We ran GFN1-xTB (tight binding) on InAl$_{3}$P$_{2}$As$_{2}$ in #38 and found that its cell volume per atom is 22.6 A^3/atom.
We ran optB88-vdW on KYSe$_{2}$ in #164 and found that its cell volume per atom is 29.3 A^3/atom.
We ran PBEsol on Li3BrICl in Cc (-0.75% biaxial strain in the (100) plane) and found that its static dielectric constant ε$_{0}$ is 5.0.
When ZnSbP in #24 (using the ZnAsP cell parameters) is calculated with MACE-MPA-0 (machine-learned potential) (remark: without LO-TO splitting), the highest phonon wavenumber at q = 0 (without LO–TO splitting) is 304 cm^-1.
We ran r2SCAN on Na$_{2}$InBiIBr$_{5}$ in #1 and found that its cell volume per atom is 35.3 A^3/atom.
When Au$_{2}$Ge$_{2}$BiSb in #6 is calculated with rev-vdW-DF2 (remark: doubtful: it includes the strain energy of another functional's geometry), the excess enthalpy over a mechanical mixture of P3m1 AuGeBi and P3m1 AuGeSb is 3.157 meV/atom.
We ran HSE06 on MoRh$_{2}$Al$_{3}$ in #123 and found that its frequency of the lowest Γ-point optical mode (negative values denote imaginary frequencies) is 115.9 cm^-1.
We ran SCAN+rVV10 on Ca2LuS3 in P-3m1 and found that its formation energy per atom is -2.37 eV per atom.
We ran PBEsol on AgTi$_{4}$ in #139 and found that its cell volume per atom is 16.6 A^3/atom.
We ran MACE-MPA-0 (machine-learned potential) on Sr2Ca3Bi2O2 in P-4m2 and found that its cell volume per atom is 27.0 A^3/atom.
We ran vdW-DF2 on Mg$_{2}$SnSiO$_{6}$ in #146 and found that its transverse sound velocity v$_{t}$ of the polycrystalline aggregate is 4.286 km/s and its θ$_{D}$^el is 645.1 K.
We ran r2SCAN on FrK$_{4}$Br$_{5}$ in #71 (+1.2% uniaxial deformation along [010]) and found that its longest Fr–X distance (X = first-shell neighbor) is 3.633 Å and its average Poisson strain is -0.142 %.
We ran r2SCAN on Mg$_{2}$CdN$_{2}$ in #139 and found that its density of electronic states g(E) within roughly 0.2 eV on either side of the Fermi level is 0.143 states/eV per atom.
We ran GLLB-SC on NaSe in #2 and found that its calculated band gap is 2.20 eV.
We ran HISS on Zn$_{3}$S$_{2}$Se in #186 and found that its calculated band gap is 3.25 eV.
We ran PBEsol on Sc$_{3}$NiAl$_{3}$Si$_{2}$ in #189 and found that its cell volume per atom is 16.2 A^3/atom.